Computed values

Task: estimate the HSE result for a C vacancy near the interface of SiO2 on 4H-SiC(1-100) (5.6 Å into the 4H-SiC from interface 1, at a site bonded to 4 Si) (remark: one site in one model; a metastable level; not converged with the cell's size; an unsure charge correction; this method missed its lab check).
Answer: E<sub>C</sub> − ε(-2/-3) of 4H-SiC 0.76 eV, (-2/-3) charge transition level above the a-SiO<sub>2</sub> VBM 4.53 eV and E<sub>CBM</sub>(a-SiO<sub>2</sub>) − ε(-2/-3) 2.94 eV